Simulation summary

1. the reaction Ir(Me-amd)(CO)2* → Ir(CO)2* + Me-amd* on Ir(111), Me-amd: N,N'-dimethylacetamidinate: rev-vdW-DF2 (remark: DFT didn't follow the whole path) Ir-N distance in the transition state (breaking bond) 2.21 Å, magnitude of the transition state's imaginary frequency (rigid slab) 17 cm-1, net Bader charge on the adsorbate in the transition state -0.17 e, zero-point correction to the forward barrier 0.03 eV